## cubic aluminium antimonide, Na-for-Al substitution (NaAl), q = -2, defect density 1×10²⁰ cm⁻³, without phonon-carrier scattering
r2SCAN + T-matrix and Boltzmann transport results
remark: this method missed its lab check on dopants that give free carriers
mean phonon-defect scattering rate from the mass change alone (0.5 THz): 7.3e-05 ns⁻¹
mean phonon-defect scattering rate from the mass change alone (1 THz): 0.0014 ns⁻¹
mean phonon-defect scattering rate from the mass change alone (1.5 THz): 0.014 ns⁻¹
mean phonon-defect scattering rate from the mass change alone (2 THz): 0.078 ns⁻¹
mean phonon-defect scattering rate from the mass change alone (3 THz): 0.099 ns⁻¹

## beta-Si3N4 [P63/m], Hf on Si's site, charge -2, no free-carrier scattering, 1e20 defects/cm³
HSE06 (partly with r2SCAN force constants) + T-matrix and Boltzmann transport results
remark: the same calculation in r2SCAN missed its lab check on dopants that give free carriers; this method makes the pure crystal's conductivity far too high
mean phonon-defect scattering rate from the mass change alone (2 THz): 5.9 ns⁻¹
mean phonon-defect scattering rate from the mass change alone (3 THz): 79 ns⁻¹
mean phonon-defect scattering rate from the mass change alone (4 THz): 350 ns⁻¹
mean phonon-defect scattering rate from the mass change alone (6 THz): 150 ns⁻¹
mean phonon-defect scattering rate from the mass change alone (8 THz): 84 ns⁻¹
mean phonon-defect scattering rate from the mass change alone (12 THz): 71 ns⁻¹

## w-aluminium nitride, Cr-for-Al substitution (CrAl), neutral defect with 3 unpaired electrons, concentration 1 × 10²⁰ cm⁻³
HSE06 (partly with r2SCAN force constants) + T-matrix and Boltzmann transport results
remark: the same calculation in r2SCAN missed its lab check; leaves out scattering by the defect's spin or reorientation; from a small supercell, whose images affect the defect strongly; the force constants are rough
mean phonon-defect scattering rate from the mass change alone (2 THz): 0.11 ns⁻¹
mean phonon-defect scattering rate from the mass change alone (3 THz): 0.65 ns⁻¹
mean phonon-defect scattering rate from the mass change alone (4 THz): 2.7 ns⁻¹
mean phonon-defect scattering rate from the mass change alone (6 THz): 37 ns⁻¹
mean phonon-defect scattering rate from the mass change alone (8 THz): 47 ns⁻¹
mean phonon-defect scattering rate from the mass change alone (12 THz): 37 ns⁻¹

## 4H-carborundum [P6<sub>3</sub>mc, #186], Ta-for-C substitution (TaC), 4H crystal with 1E20 cm-3 defects of charge +2 and spin 2S = 1, Ta sitting off the k-type C lattice site, carrier-phonon scattering omitted
r2SCAN + T-matrix and Boltzmann transport results
remark: this method missed its lab check on dopants that give free carriers; leaves out scattering by the defect's spin or reorientation
mean phonon-defect scattering rate from the mass change alone (2 THz): 4.1 ns⁻¹
mean phonon-defect scattering rate from the mass change alone (3 THz): 49 ns⁻¹
mean phonon-defect scattering rate from the mass change alone (4 THz): 670 ns⁻¹
mean phonon-defect scattering rate from the mass change alone (6 THz): 150 ns⁻¹
mean phonon-defect scattering rate from the mass change alone (8 THz): 64 ns⁻¹
mean phonon-defect scattering rate from the mass change alone (12 THz): 80 ns⁻¹